DFT results

PBEsol gives paramontroseite VO2 in Pnma (+2.4% biaxial strain in the (010) plane, other dimensions held) (remark: without LO-TO splitting) a highest zone-center phonon frequency of 618 cm⁻¹. Experimentally, unstrained VO2 (low-temperature phase, P21/c) has a highest zone-centre phonon of 710 cm⁻¹ (infrared-active, E perpendicular to a_m, infrared spectroscopy).
HSE06 predicts that AgMg₂GaO₄ in I4̄2m (under +3.38% shear between [001] and [100]) (remark: without LO-TO splitting) has a highest zone-center phonon frequency of 657 cm⁻¹.
PET-MAD-S 1.6 (machine-learned potential) predicts that Ta2Al in P63/mmc (remark: without LO-TO splitting) has a highest zone-center phonon frequency of 385 cm⁻¹.
MACE-MPA-0 (machine-learned potential) gives MgRh₂O₆ in P3̄1m (remark: without LO-TO splitting) a highest zone-center phonon frequency of 556 cm⁻¹.